Calculated properties

| crystal | case | functional | remark | Δ$_{r}$H(298 K) [kJ mol⁻¹] |
|---|---|---|---|---|
| gas-phase abstraction Si(CH3)3(N(CH3)2) + CF3 → Si(CH2)(CH3)2(N(CH3)2) + CHF3 | - | PW6B95-D3(BJ)//ωB97X-D3(BJ) | - | -15.6 |
| gas-phase formation of RuH$_{2}$Cl$_{2}$ and HCl from RuHCl$_{3}$ and H$_{2}$ by protonolysis | - | CCSD(T)//ωB97X-D3(BJ) | the same calculation in ωB97M-V missed its lab check on transition metals' reaction enthalpies; a ground state's spin is unsure | -10.1 |
| gas-phase ligand-exchange reaction MoCl$_{4}$ + GeH$_{4}$ → MoHCl$_{3}$ + GeH$_{3}$Cl | - | PBE0-D3(BJ)//ωB97X-D3(BJ) | not checked against measurements | 41.3 |
| the gas-phase protolysis Ru(Me-amd)2(CO)2 + H2O2 → Ru(Me-amd)(OOH)(CO)2 + HMe-amd | HMe-amd: N,N'-dimethylacetamidine, Me-amd: N,N'-dimethylacetamidinate | PW6B95-D3(BJ)//ωB97X-D3(BJ) | the same calculation in ωB97M-V missed its lab check on transition metals' reaction enthalpies | 61.8 |
| gas-phase ligand exchange AlH(CH3CH(CH3)O)(CH3) + BH3 → AlH2(CH3CH(CH3)O) + BH2CH3 | - | PW6B95-D3(BJ)//ωB97X-D3(BJ) | not checked against measurements | -10.2 |
| gas-phase protolysis Ni(acac)2 + HN(CH3)2 → Ni(N(CH3)2)(acac) + Hacac | Hacac: acetylacetone (enol), acac: acetylacetonate | PBE0-D3(BJ)//ωB97X-D3(BJ) | the same calculation in ωB97M-V missed its lab check on transition metals' reaction enthalpies; a ground state's spin is unsure | 104.1 |
| gas-phase formation of SiCl(OH)$_{3}$ and CH$_{4}$ from SiCl(CH$_{3}$)(OH)$_{2}$ and H$_{2}$O by protonolysis | - | PBE0-D3(BJ)//ωB97X-D3(BJ) | - | -96.9 |
| gas-phase ligand exchange GeH4 + Al(N(CH3)2)3 → GeH3N(CH3)2 + AlH(N(CH3)2)2 | - | r2SCAN-D4//ωB97X-D3(BJ) | not checked against measurements | 80.9 |